Calculated properties

Formula & Symmetry & Case & Theory & Result \\
\hline
SnGeO2 & P4/nmm & +2% uniaxial strain along [100] & r2SCAN+rVV10 & strain energy 0.256 meV per atom; uniaxial tensile stress (negative in compression) 0.273 GPa \\
Pt2HfSe5Te & No. 156 & - & HISS & computed VBM–CBM gap 0.46 eV \\
Co8Lu3Yb & No. 115 & - & HISS & average DOS within approximately ±0.4 eV of the Fermi level 0.298 states/eV per atom; spin polarization P close to the Fermi level 3.25 %; maximum site-projected spin moment 1.846 Bohr magnetons \\
GeTiO4 & Cc & -2% biaxial strain in the (100) plane & r2SCAN+D3(BJ)-ATM+SOC & strain energy 0.624 meV per atom; mean in-plane stress (negative in compression) -0.256 GPa \\
Si3GeSn2 & No. 156 & - & HSE06 & computed lowest direct bandgap 0.481 eV \\
Hg2SSe & No. 122 & - & MACE-MPA-0 (machine-learned potential) & bulk elastic modulus 43 GPa \\
GeTe3 & No. 123 & - & r²SCAN & mass per unit volume 6.313 g/cc; avg. NN distance r_NN 3.084 angstrom; a-axis lattice constant 4.362 angstrom; c-axis length 6.297 angstrom; average distance from the Ge site to its 6 nearest neighbors 3.106 angstrom \\
SnTaBa2O6 & No. 123 & +1.5% uniaxial strain along [110] & TM & average DOS within approximately ±0.2 eV of the Fermi level 0.105 states/eV per atom; strain energy 1.937 meV per atom; uniaxial tensile stress (negative in compression) 3.113 GPa \\
AuKCsP & No. 11 & at 1 GPa & r²SCAN & cell volume per atom 30.4 Å3/atom \\
PdSbAs & No. 31 & - & r2SCAN-L & cell volume per atom 21.7 Å3/atom \\
GaCoGe & No. 129 & - & r²SCAN & a-axis lattice constant 3.958 angstrom; c-axis length 5.435 angstrom; mass per unit volume 7.850 g/cc; avg. NN distance r_NN 2.457 angstrom; average distance from Co to its 12 nearest neighbors 2.578 angstrom \\
AlIn4P5 & No. 160 & - & GGA-PBEsol & bulk elastic modulus 70 GPa \\
Cu5AgPt2 & No. 123 & - & HSE06 & average DOS within approximately ±0.2 eV of the Fermi level 0.283 states/eV per atom \\
CaTiNiAs2 & I-4m2 & - & optB86b-vdW & formation enthalpy -0.86 eV atom⁻¹ \\
ZrCaGeO5 & No. 15 & -1.6% biaxial strain in the (001) plane & r²SCAN & strain energy 4.685 meV per atom; mean in-plane stress (negative in compression) -3.571 GPa \\
CaPdN & P4/mmm & - & r2SCAN-L & formation enthalpy -0.64 eV atom⁻¹ \\